Calculated properties

[DFT-r2SCAN] wurtzite ZnO (P63mc), -1% uniaxial strain along [11-20]: average Poisson strain = 0.365 %
[DFT-r2SCAN] AlBN2 (R3m), -0.75% strain applied along the [0001] axis: average Poisson strain = 0.111 %
[DFT-r2SCAN] MgNaAgSnS4 (I-4), +1.6% strain applied along the [001] axis: average Poisson strain = -0.657 %
[HSE06+D3] CdI2-type HfSe2, +1.6% strain applied along the [1-100] axis: average Poisson strain = -0.278 %
[DFT-r2SCAN] Ga3Al3P2Sb4 (P3m1), +1.5% strain applied along the [11-20] axis: average Poisson strain = -0.363 %
[DFT-r2SCAN] rhombohedral LaAlO3, -1% strain applied along the [11-20] axis: average Poisson strain = 0.278 %
[DFT-r2SCAN] HgHfCl6 (R-3), +4.5% strain applied along the [0001] axis: average Poisson strain = -1.424 %
[r2SCAN+D3(BJ)] 1T-HfS2 (P-3m1), -3% uniaxial strain along [11-20]: average Poisson strain = 0.516 %
[DFT-r2SCAN] γ''-NbNi3 (I4/mmm), +2% strain applied along the [001] axis: average Poisson strain = -0.643 %
[DFT-r2SCAN] TaP (I41md), -3.6% strain applied along the [001] axis: average Poisson strain = 0.938 %
[DFT-r2SCAN] wurtzite MgSe (P63mc), +0.75% uniaxial strain along [11-20]: average Poisson strain = -0.258 %
[DFT-r2SCAN] La2PdCuGe2 (P-6m2), +2.4% uniaxial strain along [1-100]: average Poisson strain = -0.794 %
[DFT-r2SCAN] rhombohedral Ni3C, -1% strain applied along the [11-20] axis: average Poisson strain = 0.389 %
[DFT-r2SCAN] GaAl2N2P (P3m1), -0.75% strain applied along the [11-20] axis: average Poisson strain = 0.197 %
[r2SCAN+D3(BJ)] ordered TiS1.25Te0.75 (P3m1), -1.2% strain applied along the [11-20] axis: average Poisson strain = 0.295 %
[DFT-r2SCAN] Ga3NP2 (I-4m2), -1% strain applied along the [001] axis: average Poisson strain = 0.312 %